DFT results

Mn2SeTe in R3m, spins alternating (10-10) planes by GGA-PBEsol => cell volume per atom 25.4 Å³ per atom